## Nb2Cu2Be15 (R-3m, rhombohedral)
the RPA on the volume (on r²SCAN's orbitals) results
volume by the RPA: 9.20 Å³ per atom